| formula | space group | system | method | remark | result |
|---|---|---|---|---|---|
| Sn2Mn2Ba | I4/mmm | - | r²SCAN | - | formation energy per atom -0.44 eV/atom |
| orthorhombic perovskite lanthanum indate | - | species: CO2 | r²SCAN | - | exothermicity of the CO2 uptake reaction 1.78 eV per molecule; first-step gravimetric CO2 capacity 7.3 % |
| Cu2SiTe3 | Imm2 | - | HSE06 | - | theoretical VBM–CBM gap 0.05 eV |
| SrZrTeO6 | P312 | - | r²SCAN | - | formation energy per atom -2.55 eV/atom |
| CdPb2TeO6 | C2/c | - | DD-RSH-CAM | - | theoretical Eg (DD-RSH-CAM) 4.10 eV |
| TiV2O4 | Fd-3m | (100) surface, on: cation | r2SCAN+U | with the H2O split | adsorption energy of H2O at a cation site -1.60 eV; adsorption energy difference (H2O minus NH3) at a metal or metalloid cation site -0.42 eV |
| InNiO3 | Pnma | (021) surface plane | r²SCAN | - | surface energy σ 1.43 J/m2 |
| Ga3Co8Fe4Si | Pm-3m | - | r²SCAN | - | density 8.58 g/cm^3; energy relative to the most stable decomposition products -3 meV per atom; cohesive energy per atom 4.66 eV/atom; DOS at EF 0.22 per eV per atom |
| Mo5B3 | I4/mcm | (105) surface plane | r²SCAN | - | surface energy σ 3.33 J/m2 |
| Mg4Ag3Tl | P4/mmm | - | r²SCAN | - | formation energy per atom -0.16 eV/atom |
| SnZnMgO4 | Imma | - | r2SCAN (on a learned potential's structures, which DFT didn't relax again where its forces were small, with any size correction from that potential's own relaxations) | - | lowest energy barrier for long-range migration of interstitial H 0.228 eV |
| Ga4V2O9 | P-3c1 | (01-12) surface, on: cation | r2SCAN+U | with the H2O split | adsorption energy difference (H2O minus NH3) at a metal or metalloid cation site 0.12 eV |
| Li2MnSiS4 | I-4 | - | HSE06 | - | theoretical direct gap Eg^dir 4.05 eV |
| VBa4N4 | P-1 | - | the study of doping limits (r2SCAN, against HSE06's band edges) | - | EC − EF at the n-type doping limit -0.05 eV; EF − EV at the p-type doping limit -0.57 eV; lower of the two doping limits, each measured into the gap from its band edge -0.57 eV |
| Bi2Ge2S5 | P-3m1 | - | r2SCAN+D4 | - | density 5.65 g/cm^3; energy relative to the most stable decomposition products 90 meV per atom |
| Cd2Hg | I4/mmm | - | r2SCAN+rVV10 | - | modulus of rigidity (G) 13 GPa; Young's modulus (Y) 37 GPa |
| FeSi17N24 | Pm | - | PBE0 | the magnetic order is undecided | net magnetic moment μ 0.10 μB per atom |
| NbHoSr2O6 | Fm-3m | - | DD-r2SCANH | 4f levels left out | minimum direct energy gap less the fundamental gap with the dielectric-dependent hybrid DD-r²SCANH 0.00 eV |
| TaTlO4 | P2/c | - | r²SCAN | - | density 9.69 g/cm^3; energy relative to the most stable decomposition products -27 meV per atom; cohesive energy per atom 5.72 eV/atom |
| marcasite chromium diantimonide | - | (011) surface plane, sites: 1 | RPA, on RPBE's structures | - | hydrogen adsorption energy in the random phase approximation 0.18 eV; nitrogen adsorption energy in the random phase approximation 0.80 eV; hydrogen adsorption energy minus nitrogen adsorption energy within the random-phase approximation (RPA) -0.62 eV |
| Cs2MgBr4 | Pnma | - | r2SCAN+rVV10 | - | net magnetic moment μ 0.00 μB per atom |
| Pt2LaSi2 | P4/nmm | - | r2SCAN+rVV10 | - | modulus of rigidity (G) 58 GPa; Young's modulus (Y) 155 GPa |
| NiPt2Ge | Fmmm | (111) surface plane | the study of adsorption in BEEF-vdW (on RPBE's structures) | - | BEEF-vdW error estimate for E_ads(O) 0.32 eV; standard deviation σ_BEEF of the binding energy of adsorbed CO 0.18 eV; BEEF-vdW ensemble spread of the difference between the O* and CO* binding energies 0.41 eV |
| InBF4 | Pnma | (001) surface | r²SCAN | - | surface energy σ 0.09 J/m2 |